r2SCANh predicts that SrTi(BO3)2 in R-3 has an atomic volume of 11.2 A^3/atom.
HSE06 predicts that TlGa4AsP4 in I-4 has a theoretical band gap of 1.82 eV.
r2SCAN+U predicts that Co3Fe2F15 in C2/c has a density of 3.86 g/cm³ and an energy relative to competing phases of 1 meV per atom.
HSE06, on r2SCAN's cells predicts that ordered Cs1.5Li1.5As in R-3m has a rate of change of the HSE06 band gap with pressure of 216.1 meV per GPa.
HSE06 predicts that K3LaBi2 in Ibam has a theoretical band gap of 1.09 eV.
PBE predicts that La2MnFeO6 in R-3 has a maximum local magnetic moment of 3.27 μB, a saturation magnetic polarisation Js of 0.69 T, a spin polarization ratio at the Fermi energy (absolute value) of 100 % and a magnetic energy difference ΔE = E_other − EFM (lowest-energy other order) of 60 meV per magnetic atom.
r2SCAN+rVV10 gives PbLuO2F in Pnma a theoretical band gap of 2.90 eV.
r2SCAN predicts that RbCrH2O in Ama2 has an enthalpy of formation of -0.93 eV/atom.
r2SCAN predicts that CuInP2Se6 in P31c has an enthalpy of formation of -0.31 eV/atom.
PBE gives VMo2C3 in P63/mmc an atomic volume of 9.9 A^3/atom.
Boltzmann equation in PBEsol gives KCaBi in P4/nmm (temperature: 300) an average phonon thermal conductivity at 300 K from Boltzmann transport with the PBEsol functional of 1.01 W/mK.
r2SCAN+rVV10 gives Na2MgSnSe4 in Pmn21 a density of 3.54 g/cm³ and a cohesive energy per atom of 3.32 eV/atom.
HSE06 predicts that Tl2AgSbS4 in C2/c has a theoretical band gap of 2.40 eV.
r2SCAN gives ZrCoPH in P4/nmm a maximum local magnetic moment of 0.82 μB, a saturation magnetic polarisation Js of 0.00 T, a spin polarization ratio at the Fermi energy (absolute value) of 0.0 % and a magnetic energy difference ΔE = E_other − EFM (lowest-energy other order) of -23 meV per magnetic atom.
r2SCAN gives ScMgMn6Ge5 in R3m a net magnetic moment μ of 0.00 μB/atom.
r2SCAN gives CaAu4Al8 in I4/mmm a theoretical band gap of 0.00 eV.